Calculations on ThSrI₆ (R3̄, #148) with revTPSS (remark: doubtful: it includes the strain energy of another functional's geometry) yield an enthalpy of formation of -1.53 eV/atom.
Calculations on Sc₂CuLiS₄ (I4̄2m, #121) (constrained to the LiCuSc₂Se₄ lattice) with DFT (r2SCAN) yield a lowest zone-center optical phonon frequency (negative if imaginary) of 72.59 1/cm.
With HSE06+D3(BJ), we obtain for SnTiZrS₆ (P3m1, #156) a calculated VBM–CBM gap of 1.09 eV.
With DFT-PBEsol, we obtain for AuRbCs₂C₄N₄ (Cc, #9) an incompressibility of 14 GPa.
Calculations on GaAl₃P₂Bi₂ (R3m, #160) with DFT-PBEsol yield an isotropic shear modulus μ (Hill approximation) of 26.30 GPa, an E_Hill of 68.07 GPa, an elastic modulus C11 of 90.66 GPa, an elastic modulus C12 of 39.76 GPa, an elastic modulus C13 of 30.51 GPa and an elastic modulus C33 of 113.2 GPa.
With hybrid DFT (HSE06), we obtain for AlB₅Sb₅As (Pm, #6) an electron effective mass m* of 0.33 m0.
Calculations on GaAlZn₂Ag₂Te₆ (P1, #1) with PET-MAD-S 1.6 (machine-learned potential) yield a lowest zone-center optical phonon frequency (negative if imaginary) of 33.57 1/cm.
Calculations on Ta₂Nb (Fd3̄m, #227) with hybrid DFT (HSE06) (remark: doubtful: the k-mesh, or the interpolation on it, may be too coarse) yield a density of states within about 0.4 eV of the Fermi energy of 1.046 states/eV per atom.
With hybrid DFT (HSE06), we obtain for Al₆Ir₂CoTi₃ (Cmmm, #65) (under an applied pressure of 20 GPa) an atomic volume of 13.0 Å³ per atom.
Calculations on Ni₂Co₂PdPt (Imm2, #44) with EAM (force field) yield an isotropic shear modulus μ (Hill approximation) of 74.21 GPa, an E_Hill of 198.5 GPa, a maximum zone-centre phonon frequency ω_max of the modelled cell of 452.7 1/cm, a Poisson's ratio (Hill) of 0.337, a speed of sound (longitudinal, polycrystalline) of 4.989 km/s and a vt (polycrystal) of 2.471 km/s.
Calculations on Mg3Hg3S4Se2 (P4mm) with DFT-PBEsol yield an enthalpy of formation of -0.69 eV/atom.
With hybrid DFT (HSE06), we obtain for AlGa₂ZnCa (I4̄m2, #119) an enthalpy of formation of -0.39 eV/atom.
With hybrid DFT (HSE06), we obtain for Zn₂AcPAs₃N (Cm, #8) a calculated VBM–CBM gap of 0.84 eV.
Calculations on CaNaP (P6̄2m, #189) with DFT (LDA) (remark: without LO-TO splitting) yield an ω_max(Γ) of 301 1/cm.
Calculations on LiYRhP (F-43m) with DFT-PBEsol yield an atomic volume of 15.1 Å³ per atom.
With DFT-PBEsol, we obtain for Sc3InN4 (Pm-3m) (at 1.5 GPa) a lowest zone-center optical phonon frequency (negative if imaginary) of 159.3 1/cm, an average lattice thermal conductivity at 300 K of 19.73 W m-1 K-1 and an average lattice thermal conductivity of the isotopically pure crystal at 300 K of 19.75 W m-1 K-1.